Computed values

amorphous InGaZnO4 of low density (5.24 g/cm³), In atom (with a share of the trapped electrons; neighbours O at 2.11, 2.20 and 2.37 Å; nearest metal Zn at 2.81 Å; 2.67 Å from the defect) at an O vacancy holding one H (charge -1; as H on metal; the missing O was bonded to 1 In, 1 Ga and 1 Zn; nearest metals Zn at 1.6 Å, Ga at 2.1 Å, In at 2.7 Å, In at 3.6 Å and In at 3.7 Å) / LAK on r²SCAN geometries (remark: such values missed their lab check, which had only other elements; a learned potential made the glass; metals trap two of the electrons, and in HSE06 such forms are almost never as stable as charge +1; includes a lasting rearrangement of the glass) / ¹¹⁵In nuclear quadrupole coupling constant (C_Q) -337 MHz / asymmetry parameter η of the electric field gradient tensor 0.65